reconstructed hydroxylated hexagonal La2O3(0001) with OH groups after adsorption of 5.0 HF/nm², 1.20 nm² surface cell by r2SCAN+rVV10 (remark: a rebuilt layer, which a real surface needn't reach; from a provisional projection) -> initial mean ICOHP of intact O–La backbonds, surface O later bonded to 1 added H -2.82 eV, final-state average ICOHP of the unbroken back bonds to La of surface O atoms having 1 added H neighbours -1.79 eV